First-principles data

Ga4AlN3P2 [R3m], (11-20) facet, 3.4 Å thin film / DFT-PBEsol / electron affinity 3.44 eV
WS2, sheet / DFT-r2SCAN / electron affinity 3.80 eV